Task: estimate the optPBE-vdW result for Ba4CuZn (P4/mmm).
Answer: electronic density of states near the Fermi level (within about 0.2 eV) 1.165 states/eV per atom

Q: What does rev-vdW-DF2 give for tetragonal ZrTi₂InC (P4/mmm, tetragonal)?
A: The electronic density of states near the Fermi level (within about 0.2 eV) is 0.808 states/eV per atom.

Task: estimate the r2SCAN+SOC result for ScTaP2 (R-3m).
Answer: electronic density of states near the Fermi level (within about 0.2 eV) 0.351 states/eV per atom and mean carrier speed at the Fermi energy 5.406 10⁵ m/s

Q: What does BEEF-vdW give for ZrMoZn6 (P4/mmm)?
A: The electronic density of states near the Fermi level (within about 0.2 eV) is 0.730 states/eV per atom.

Task: estimate the WC result for tetragonal Mg₂Zr₂Cd (I4/mmm, tetragonal).
Answer: electronic density of states near the Fermi level (within about 0.2 eV) 0.917 states/eV per atom

Q: What does HSE12s give for CaAu2Si (R-3m)?
A: The electronic density of states near the Fermi level (within about 0.2 eV) is 0.354 states/eV per atom and the mean carrier speed at the Fermi energy is 8.654 10⁵ m/s.

Q: What does HSE give for rhombohedral Ti₂Co₃Al (R3̄m, rhombohedral) (at the lattice parameters of Sc₂Co₃Al) (remark: doubtful: it relaxed to a cell whose proportions differ from the given one's by over 8%)?
A: The electronic density of states near the Fermi level (within about 0.2 eV) is 0.454 states/eV per atom.

Task: estimate the GGA-PBEsol result for monoclinic BaWAs₃ (C2/m, monoclinic) (pressurized to 3 GPa).
Answer: electronic density of states near the Fermi level (within about 0.2 eV) 0.378 states/eV per atom

Q: What does r²SCAN give for AlB2-type scandium diboride (P6/mmm, hexagonal) (uniaxial [0001] strain of +3%)?
A: The electronic density of states near the Fermi level (within about 0.2 eV) is 0.301 states/eV per atom, the mean carrier speed at the Fermi energy is 6.202 10⁵ m/s, the elastic strain energy is 10.53 meV atom⁻¹ and the σ_uniaxial (tensile > 0) is 10.85 GPa.

Task: estimate the GGA-PBEsol result for PdPtAgGa (I4/mmm) (-2% biaxial strain in the (001) plane).
Answer: electronic density of states near the Fermi level (within about 0.2 eV) 0.238 states/eV per atom, elastic strain energy 6.315 meV atom⁻¹ and mean in-plane stress (negative in compression) -3.393 GPa

Q: What does LDA give for AlGa2PBi2 (I-4m2)?
A: The electronic density of states near the Fermi level (within about 0.2 eV) is 0.062 states/eV per atom, the Voigt–Reuss–Hill shear modulus is 30.22 GPa, the Young's modulus (Voigt–Reuss–Hill average) is 76.83 GPa, the C11 is 100.5 GPa, the C12 is 26.31 GPa and the C13 is 40.80 GPa.

Q: What does BEEF-vdW give for Co2GaAl (P4/mmm)?
A: The electronic density of states near the Fermi level (within about 0.2 eV) is 0.634 states/eV per atom, the mean carrier speed at the Fermi energy is 2.343 10⁵ m/s, the isotropically averaged Drude plasma energy is 3.905 eV, the Drude plasma frequency for light polarized in the basal plane is 4.046 eV, the ħω_p,c is 3.607 eV and the directionally averaged resistivity–mean free path product is 16.03 10⁻¹⁶ Ω m².

Task: estimate the HSEsol result for trigonal AlB₃P₂As₂ (P3m1, trigonal) (-2% biaxial strain parallel to (0001)).
Answer: electronic density of states near the Fermi level (within about 0.2 eV) 0.172 states/eV per atom, elastic strain energy 9.219 meV atom⁻¹ and mean in-plane stress (negative in compression) -5.025 GPa

Task: estimate the MS-B86bl result for rhombohedral Zr₂InN (R3m, rhombohedral).
Answer: electronic density of states near the Fermi level (within about 0.2 eV) 0.427 states/eV per atom and mean carrier speed at the Fermi energy 4.059 10⁵ m/s

Task: estimate the HSEsol result for HfIr2In (Fm-3m).
Answer: electronic density of states near the Fermi level (within about 0.2 eV) 0.667 states/eV per atom

Q: What does HSEsol give for tetragonal Zr₃CoZn₂ (P4/mmm, tetragonal) (remark: not the ground state; doubtful)?
A: The electronic density of states near the Fermi level (within about 0.2 eV) is 0.333 states/eV per atom.

Task: estimate the LAK result for tetragonal WCuAl₂ (P4/mmm, tetragonal).
Answer: electronic density of states near the Fermi level (within about 0.2 eV) 0.546 states/eV per atom and mean carrier speed at the Fermi energy 4.249 10⁵ m/s

Q: What does r²SCAN give for ScMo5 (C2/m) (at 6 GPa)?
A: The electronic density of states near the Fermi level (within about 0.2 eV) is 0.634 states/eV per atom.

Task: estimate the WC result for orthorhombic Zr₃W (Immm, orthorhombic) (at the lattice parameters of Ta₃W).
Answer: electronic density of states near the Fermi level (within about 0.2 eV) 1.213 states/eV per atom and mean carrier speed at the Fermi energy 4.093 10⁵ m/s

Task: estimate the PBEsol+SOC result for Y3TiO (Pm-3m) (on the lattice of Y3ZrO).
Answer: electronic density of states near the Fermi level (within about 0.2 eV) 1.533 states/eV per atom

Q: What does HSEsol give for cubic Ca₂NiPd (Fm3̄m, cubic) (remark: doubtful: a missing or small moment may come from starting with too little spin, or none)?
A: The electronic density of states near the Fermi level (within about 0.2 eV) is 0.343 states/eV per atom and the mean carrier speed at the Fermi energy is 5.932 10⁵ m/s.

Task: estimate the r2SCAN+SOC result for orthorhombic SrCaAuAg (Amm2, orthorhombic).
Answer: electronic density of states near the Fermi level (within about 0.2 eV) 0.590 states/eV per atom and mean carrier speed at the Fermi energy 4.724 10⁵ m/s

Task: estimate the HSE result for trigonal TiNb₂Mo₂N₅ (P3m1, trigonal).
Answer: electronic density of states near the Fermi level (within about 0.2 eV) 0.201 states/eV per atom

Task: estimate the OFR2 result for tetragonal Hf₂RuN₃ (I4/mmm, tetragonal).
Answer: electronic density of states near the Fermi level (within about 0.2 eV) 0.287 states/eV per atom